DFT results

At the r2SCAN level, NbTi2N3 [I4/mmm] (remark: doubtful: it includes the strain energy of another functional's geometry) shows a formation energy from the elements of -1.70 eV per atom. According to PBEsol, YBiAlGaO6 [R3] has a formation energy from the elements of -2.46 eV per atom.